Simulation summary

- Si(100)-p(2×2) (bare surface, buckled dimers), reaction PCl3 → PCl* + Cl* + Cl*, 1.18 nm² cell: r2SCAN+rVV10 length of the new Cl-Si bond in the product (shortest of 3) 2.07 Å, length of the new Cl-Si bond in the product (longest of 3) 2.28 Å, length of the P-Si bond created by the reaction, measured in the product 2.21 Å